At the r²SCAN+rVV10 level, one He atom in non-crystalline SiOCN with 11 atom % H (represented by Si40O40N18C10H14) (at one cell's lowest site, centred 2.88 Å from the nearest atom of the undisturbed glass, closest contact He to H 2.87 Å, at rest) (remark: the glass is a bond-switching model) shows a largest harmonic wavenumber of the guest species with the host immobilized of 70 cm⁻¹.
At the binary-encounter-Bethe (BEB) theory on Hartree-Fock orbitals with an ωB97M-V threshold level, gaseous BCl2(OtBu) (name: (tert-butoxy)dichloroborane) (remark: not checked against measurements) shows a Maxwellian EII rate coefficient at kT_e = 2 eV of 2e-16 m³/s, a Maxwellian EII rate coefficient at kT_e = 3 eV of 2.2e-15 m³/s, a Maxwellian EII rate coefficient at kT_e = 5 eV of 1.8e-14 m³/s and a Maxwellian EII rate coefficient at kT_e = 10 eV of 1.1e-13 m³/s.
According to BEEF-vdW on rev-vdW-DF2 geometries, an ordered monolayer of the thiol C11H24S (R-SH → RS* + ½ H2, R = undecyl) on uncoated TiN(100) substrate (remark: this kind of calculation missed its lab check) has a SAM packing density with the lowest energy per adsorbate (3.2 vs 3.74 vs 4.48) of 3.20 molecules/nm².
According to RPBE on rescaled r²SCAN geometries, a freestanding 1.21 nm (110) film of cubic rhodium (Rh) [Fm-3m] (9 atomic layers, with 9.8 Cl atoms/nm² adsorbed in an ordered layer on the top face) (remark: this method missed its lab check on elements' work functions) has a mean work function φ (upper and lower surfaces) of 4.82 eV.
According to optB88-vdW//r²SCAN+rVV10, the reaction N-H* + HfCl4 → N-HfCl3* + HCl at a full inhibitor layer of 1,2-ethanedithiol (bound by ethanedithiol + NH2* → C2H5S2* + NH3; 3.4 per nm²), less one molecule per cell, on amorphous Si3N4 with 4.3 NH2 and 4.3 NH per nm² (1.16 nm² cell) (remark: not checked against measurements; a lower path may exist; an unconfirmed saddle; its edge-sharing tetrahedra may be unusually reactive; one patch of a glass that a learned potential made; the reference layer relaxed to a lower form; the slab has a lower form) has a TS energy relative to separated reactants of 0.27 eV, a ΔE‡ (from the adsorbed state) of 1.52 eV and a ΔETS = ETS(with inhibitor) − ETS(without inhibitor), best site on each surface of 1.50 eV.
At the r²SCAN-D4//ωB97X-D3(BJ) level, the gas-phase ligand exchange Rh(acac)(cod) + AlH3 → RhH(cod) + AlH2(acac) (acac: acetylacetonate, cod: 1,5-cyclooctadiene) (remark: not checked against measurements) shows an enthalpy change from reactants to products at 298 K of -76.7 kJ mol⁻¹.
According to HISS, a-InGaZnO (In:Ga:Zn = 3:1:2) with one O atom replaced by F (at an O site originally bonded to Ga at 1.95 Å, In at 2.08 Å, In at 2.19 Å, In at 2.27 Å, Fermi level at the conduction band minimum, against ½F2 and ½O2) (remark: a learned potential made the glass; not checked against measurements; one site in one model) has an E^f (q = +1) of -0.31 eV and an E^f (q = -1) of -0.53 eV.
According to rev-vdW-DF2, SiF2(ads) on hex. MoSi2(10-11) (Si-term.) (remark: this method missed its lab check on binding energies) has a harmonic Gibbs free energy of adsorption at 10 Pa and 200 °C of -0.84 eV, a harmonic Gibbs free energy of adsorption at 10 Pa and 300 °C of -0.58 eV and a harmonic Gibbs free energy of adsorption at 10 Pa and 400 °C of -0.33 eV.
At the DD-r²SCAN level, a complex of an Al-site vacancy and a Zr-on-Al substitution in aluminum nitride (AlN) (in its lowest form at each charge) (remark: not checked against measurements) shows a relaxation volume (charge state -2, electron reservoir at the VBM) of 10.9 Å^3, an Ω_rel for q = -2 with EF at the conduction-band minimum of -3.1 Å^3, a sensitivity of the defect formation energy to biaxial tensile strain in the (001) plane, charge state -2, electron chemical potential at the VBM of -674 meV/%, a strain derivative of the defect formation energy for uniaxial stress along [100] (tensile strain positive), charge state -2, EF at the VBM, minimum over defect orientations of -259 meV/% and a max ∂E_form/∂ε for [100] uniaxial stress, tension positive, maximum taken over orientations, charge state q = -2, εF = VBM of -230 meV/%.
At the RPBE//rev-vdW-DF2 level, an adlayer of CH3O on Ru(10-15) (1.35 nm² cell) (remark: at best metastable in rev-vdW-DF2; a forced packing, past saturation) shows an adlayer formation energy per adsorbate at 12.6 nm⁻², from CH4(g), H2O(g) and H2(g) of 2.40 eV.
At the PBEsol ΔSCF on r²SCAN+rVV10 geometries level, a surface Al atom (bonded to 3 O, and to I of the adsorbate; 0.4 Å above the adsorbate-free surface's top heavy atom; one of 3 alike) beside reacted HfI4 (split into HfI3 (on Al and O) and I (on Al)) on bare α-Al2O3(0001) (coverage 0.73 per nm²) (remark: its lab check passed, but had no case like this; its calibration, in a metal, may not carry over; other products may be lower) shows an Al 2p3/2 binding energy (referenced to the vacuum level of the adsorbate-free surface, calibrated to one measured line) of 78.89 eV.
At the r²SCAN+rVV10 level, AlMe2(OiPr) adsorbed on bare Si(100), with buckled dimers (p(2×2)) (coverage 0.85 per nm², intact) (remark: this method missed its lab check; counts from the monomer, though the vapour can be largely dimers; at best metastable, as a reacted form is lower in r2SCAN+rVV10) shows an adsorbate binding energy Eb (more negative = stronger binding) of -2.83 eV.
According to DFT (r2SCAN), Au diffusion via vacancies in hexagonal tantalum disilicide (TaSi2) [P6_222] (on Si's site, paired with a vacancy of Si) (remark: this method missed its lab check) has an activation energy of diffusion at a fixed vacancy concentration of 0.85 eV.
At the transition-state theory on RPBE with r²SCAN+rVV10's prefactor level, isolated Pt_ad on Cu(100) (biaxial tension, ε = 1.5%) (remark: not checked against measurements) shows a k_hop per path along the easiest direction (T = 25 °C) of 0.00023 s⁻¹, a k_hop per path along the easiest direction (T = 100 °C) of 0.39 s⁻¹, a k_hop per path along the easiest direction (T = 250 °C) of 1800 s⁻¹ and a k_hop per path along the easiest direction (T = 400 °C) of 200000 s⁻¹.
According to PBEsol on r²SCAN+rVV10 geometries, a free-standing Hf0.5Zr0.5O2 slab (parent phase: polar orthorhombic Pca21, orientation: (011), cation layers: 10) (polar axis c, Hf and Zr in alternate planes, bare) (remark: not checked against measurements) has a parent-crystal ΔE vs. bulk monoclinic (P21/c) of 55.2 meV per cation.
At the rev-vdW-DF2 level, the H adatom on the Al-terminated (110) surface of γ-TiAl shows a minimum adsorbate–surface H–Al distance of 1.89 Å and a minimum adsorbate–surface H–Ti distance of 1.91 Å.
According to RPBE//rev-vdW-DF2, N2* on NH-precovered Mo(110), 12.5 NH nm⁻² (1.12 nm² cell) (remark: the same calculation in rev-vdW-DF2 missed its lab check on clean surfaces) has an adsorption energy ΔE_ads (exothermic negative) of 0.01 eV and an adsorption energy relative to that on the clean surface (positive = destabilized) of 0.78 eV.
At the DFT-PBEsol level, the CsCl-type OsAl (1 2 1) planar fault (initial APB vector 1/2[1 -1 1], final vector ≈ [0.62 -0.62 0.62]) (remark: not checked against measurements; it slid to another displacement vector as it relaxed) shows a γ_APB of 0.553 J/m2.
According to ωB97M-V//PBE0-D3(BJ), the gas-phase reaction RuOF4 → RuOF3 + F (remark: not checked against measurements) has a molar enthalpy of reaction at 298 K of 273.5 kJ mol⁻¹.
According to DFT (r2SCAN), wurtzite AlN with 8.33% Zn and 8.33% Zr on the cation sublattice ((0001) film at +3% biaxial strain, one quasi-random Al40Zn4Zr4N48 cell, single domain) (remark: the same calculation in r2SCAN+rVV10 missed its lab check) has a piezoelectric strain coefficient d33,f of a clamped thin film, normal to the film plane of 10.09 pm/V.
At the detailed balance with unit sticking on optB88-vdW//rev-vdW-DF2 level, Si2Cl6 adsorbed on δ-Ni2Si(100) (b < a < c setting) with Ni termination (remark: the same calculation in rev-vdW-DF2 missed its lab check on binding energies) shows a log10 of the desorption rate constant in s⁻¹ at 200 °C of 5.5, a log10 of the desorption rate constant in s⁻¹ at 300 °C of 7.5 and a log10 of the desorption rate constant in s⁻¹ at 400 °C of 8.9.
At the RPBE level, B bound to a monovacancy in hexagonal cobalt (Co) [P6_3/mmc] (ferromagnetic, B next to 12 Co) shows a Bader charge on B of -0.44 e, a V_Bader(B) of 10.1 Å^3, a local magnetic moment on B of 0.12 μ_B and a total magnetic moment difference M_defect − M_perfect of -2.4 μ_B.
According to DFT (r2SCAN), fcc rhodium (111) surface beneath a thin melt-quenched layer of TaN (layer of 44 atoms per nm², mean of 2 samples, 100 Å² surface cell) (remark: a learned potential made the layer) has a mean Rh-Ta bond length between added atoms and substrate of 2.88 Å.
At the LAK on r²SCAN geometries level, an In atom (bonded to 6 O; 3.74 Å from the defect) at interstitial H (charge -1; as H on metal; nearest metals Ga at 1.6 Å, Zn at 3.0 Å, In at 3.0 Å, Zn at 3.1 Å and Ga at 3.2 Å) in amorphous InGaZnO4 (cooled at 270 K/ps) (remark: such values missed their lab check, which had only other elements; a learned potential made the glass; usually not the lowest form at this charge; includes a lasting rearrangement of the glass) shows a ¹¹⁵In NMR quadrupolar coupling parameter C_Q of -304 MHz.